{"formula": "AgMg₂AlTe₄", "sg": "I4̄2m", "xc": "r2SCAN+rVV10 with independent particles and HSE06's gap", "variation of the optical absorption onset with polarisation [eV]": 0.11, "ε∞ (IPA)": 6.10, "maximum theoretical power conversion efficiency (PCE) of a solar absorber layer 500 nm thick [%]": 7.3, "optical absorption coefficient α at 589 nm [per μm]": 0.00}
{"formula": "ZnMnFe₄O₈", "sg": "F4̄3m", "xc": "r2SCAN+U with independent particles and r2SCAN+U's gap", "variation of the optical absorption onset with polarisation [eV]": 0.00, "ε∞ (IPA)": 5.48, "optical absorption coefficient α at 589 nm [per μm]": 4.30, "maximum theoretical power conversion efficiency (PCE) of a solar absorber layer 50 nm thick [%]": 8.9}
{"formula": "Gd₄Mo₄O₁₁", "sg": "Pbam", "xc": "r2SCAN+U with independent particles and r2SCAN+U's gap", "variation of the optical absorption onset with polarisation [eV]": 0.00, "ε∞ (IPA)": 6.49, "optical absorption coefficient α at 589 nm [per μm]": 7.10, "maximum theoretical power conversion efficiency (PCE) of a solar absorber layer 30 nm thick [%]": 8.4}
{"formula": "ordered Cd₀.₅Zn₀.₅Te", "sg": "I4̄2d", "xc": "r2SCAN+rVV10 with independent particles and HSE06's gap", "variation of the optical absorption onset with polarisation [eV]": 0.02, "ε∞ (IPA)": 7.36, "optical absorption coefficient α at 589 nm [per μm]": 2.73}
{"formula": "CuNpTe₂", "sg": "P2₁/c", "xc": "r2SCAN with independent particles and HSE06's gap", "variation of the optical absorption onset with polarisation [eV]": 0.32, "ε∞ (IPA)": 12.76, "maximum theoretical power conversion efficiency (PCE) of a solar absorber layer 30 nm thick [%]": 14.8, "optical absorption coefficient α at 589 nm [per μm]": 20.72}
{"formula": "HgP", "sg": "R3̄m", "case": "gap: own, wavelength: 589, thickness: 500", "xc": "r2SCAN with independent particles and r2SCANh's gap", "variation of the optical absorption onset with polarisation [eV]": 0.00, "optical absorption coefficient α at 589 nm [per μm]": 54.76, "maximum theoretical power conversion efficiency (PCE) of a solar absorber layer 500 nm thick [%]": 14.0, "ε∞ (IPA)": 18.20}
{"formula": "Ba₃MgTaNbO₉", "sg": "P3m1", "case": "gap: HSE06, wavelength: 589, thickness: 500", "xc": "r2SCAN with independent particles and HSE06's gap", "variation of the optical absorption onset with polarisation [eV]": 0.01, "optical absorption coefficient α at 589 nm [per μm]": 0.00, "maximum theoretical power conversion efficiency (PCE) of a solar absorber layer 500 nm thick [%]": 0.0, "ε∞ (IPA)": 4.27, "Abbe number Vd": 32.4}
{"formula": "Ba₂Sn₃O₈", "sg": "P2₁/m", "case": "gap: HSE06, wavelength: 589, thickness: 500", "xc": "r2SCAN with independent particles and HSE06's gap", "variation of the optical absorption onset with polarisation [eV]": 0.39, "optical absorption coefficient α at 589 nm [per μm]": 0.00, "maximum theoretical power conversion efficiency (PCE) of a solar absorber layer 500 nm thick [%]": 0.1, "ε∞ (IPA)": 3.22, "Abbe number Vd": 30.4}
{"formula": "CuZn₃InS₅", "sg": "P1", "xc": "r2SCAN+rVV10 with independent particles and HSE06's gap", "variation of the optical absorption onset with polarisation [eV]": 0.11, "ε∞ (IPA)": 5.77, "maximum theoretical power conversion efficiency (PCE) of a solar absorber layer 500 nm thick [%]": 16.0, "optical absorption coefficient α at 589 nm [per μm]": 0.00}
{"formula": "cubic perovskite SrTiO₃", "case": "gap: HSE06, wavelength: 589, thickness: 500", "xc": "r2SCAN with independent particles and HSE06's gap", "variation of the optical absorption onset with polarisation [eV]": 0.00, "optical absorption coefficient α at 589 nm [per μm]": 0.00, "maximum theoretical power conversion efficiency (PCE) of a solar absorber layer 500 nm thick [%]": 0.4, "ε∞ (IPA)": 4.96, "Abbe number Vd": 18.4, "lab value": "electronic permittivity = 5.2 (perovskite)"}
{"formula": "Na₃Mg₂SbS₆", "sg": "C2/m", "case": "gap: HSE06, wavelength: 225, thickness: 500", "xc": "r2SCAN with independent particles and HSE06's gap", "variation of the optical absorption onset with polarisation [eV]": 0.13, "optical absorption coefficient α at 225 nm [per μm]": 25.07, "maximum theoretical power conversion efficiency (PCE) of a solar absorber layer 500 nm thick [%]": 13.7, "ε∞ (IPA)": 5.20}
{"formula": "Cu₃(AsO₄)₂", "sg": "P1̄", "xc": "r2SCAN+U with independent particles and r2SCAN+U's gap", "variation of the optical absorption onset with polarisation [eV]": 0.18, "ε∞ (IPA)": 4.15, "optical absorption coefficient α at 589 nm [per μm]": 0.00, "maximum theoretical power conversion efficiency (PCE) of a solar absorber layer 50 nm thick [%]": 7.6}